First-principles data

bare Mo(110), reaction MoO2Cl2 → MoO2Cl* + Cl* at a full inhibitor layer of C6H6 (bound by C6H6 → C6H5* + ½ H2; 2.6 per nm²), less one molecule per cell,, 1.54 nm² cell, gas at 10 Pa; transition-state theory on r2SCAN+rVV10 (remark: not checked against measurements; with estimated vibrations); base-10 logarithm of the per-site forward rate in s⁻¹ at 400 °C, assuming no reverse reaction 4.2
a-Al2O3 (7.2 OH/nm²), reaction PCl3 → PCl2(HO)* + Cl* (in which its P-Cl bond parts, with what it took from the surface in brackets), lateral cell area 1.11 nm², under 10 Pa of gas; transition-state theory on optB88-vdW//r2SCAN+rVV10 (remark: r2SCAN+rVV10 missed its lab check on sticking probabilities; includes a surface proton's move; no saddle was found; one patch of a glass that a learned potential made; the slab has a lower form); base-10 logarithm of the per-site forward rate in s⁻¹ at 250 °C, assuming no reverse reaction 4.3
clean TiN(100), reaction Ru(tmm)(CO)3 → Ru(tmm)(CO)2* + CO* (Ru(tmm)(CO)3 = tricarbonyl(trimethylenemethane)ruthenium) at a full inhibitor layer of bis(dimethylamino)dimethylsilane (bound by SiMe2(NMe2)2 → SiC4H12N* + C2H6N*; 1.1 per nm²), lateral cell area 1.78 nm², under 10 Pa of gas; transition-state theory on optB88-vdW//r2SCAN+rVV10 (remark: not checked against measurements; its electronic state is in doubt; no saddle was found; the products lie above the transition state; with estimated vibrations); base-10 logarithm of the per-site forward rate in s⁻¹ at 250 °C, assuming no reverse reaction -2.1
bare W(110), reaction [S]* + HfCl4 → Cl* + [S]HfCl3* at a full inhibitor layer of 1,2-ethanedithiol (bound by ethanedithiol → C2H4* + 2 S* + H2; 2.0 per nm²), 1.48 nm² cell, gas at 10 Pa; transition-state theory on optB88-vdW//r2SCAN+rVV10 (remark: not checked against measurements; with estimated vibrations); base-10 logarithm of the per-site forward rate in s⁻¹ at 250 °C, assuming no reverse reaction 4.1
bare Co(0001), reaction MoO2Cl2 → MoO2Cl* + Cl* at a full inhibitor layer of ethanol (bound by EtOH → C2H5O* + ½ H2; 5.4 per nm²), less one molecule per cell,, 1.47 nm² cell, gas at 10 Pa; transition-state theory on optB88-vdW//r2SCAN+rVV10 (remark: not checked against measurements; a higher saddle may lie on the way; the reference layer relaxed to a lower form; with estimated vibrations); base-10 logarithm of the per-site forward rate in s⁻¹ at 400 °C, assuming no reverse reaction 4.2